At the r2SCAN meta-GGA level, a Ga atom (bonded to 4 O; 3.21 Å from the defect) at interstitial H (charge +1; as a hydroxyl; nearest metals Zn at 2.5 Å, In at 2.7 Å, Ga at 3.2 Å, Ga at 3.4 Å and Zn at 3.5 Å) in low-density a-InGaZnO4 (ρ = 5.24 g/cm³) (remark: not checked against measurements; a learned potential made the glass; without the cell's charged background, about 0.2 eV higher per unit of positive charge; with the core hole its sign may differ) shows a Ga 1s binding energy shift in the initial-state approximation, relative to the Ga mean in the pristine film of 0.25 eV and an initial-state Ga 1s core-level binding energy shift relative to the same atom in the defect-free structure of 0.14 eV.